Simulation summary

Crystal & Space group & System & Theory & Result \\
\hline
Cs₂UTe₃O₁₂ & R-3m & - & r2SCAN & net magnetization 0.06 μB per atom \\
Sr3Co4Si4 & I-43m & - & r2SCAN & Sr 4d PDOS at EF (states/eV/Sr atom) 0.36; Co 3d PDOS at EF (states/eV/Co atom) 0.73; Si 3p PDOS at EF (states/eV/Si atom) 0.34 \\
CaLaCrMoO6 & Pc & - & r2SCAN+U & net magnetization 0.10 μB per atom \\
C₁₂H₁₆Cl₅N₂Sb & P-1 & 121Sb Mössbauer spectrum & r2SCAN+rVV10 & Sb isomer shift δ (vs. InSb) -9.44 mm/s; Sb quadrupole coupling constant 2.13 mm/s; principal EFG component Vzz at the Sb site -4.85 ×10²¹ V/m²; asymmetry parameter of the electric field gradient at Sb 0.12 \\
Y₃IrAl₃Si₂ & P-62m & - & r2SCAN & bulk modulus K 106 GPa \\
ordered Sr₀.₅Ca₀.₅O & R-3m & - & HSE06 & computed bandgap 4.94 eV \\
Zn2TeSe & R3m & - & r2SCAN+rVV10 & average Bader charge of Zn 0.71 e; average Bader charge of Te -0.59 e; average Bader charge of Se -0.82 e \\
Ni₃Te₂Se₄ & C2/m & - & r2SCAN & computed bandgap 0.00 eV \\